Calculated properties

formula; space group; method; calculated band gap [eV]
Rb2HgSnSe4; I-42m, no. 121; DD-RSH-CAM with spin-orbit coupling; 2.87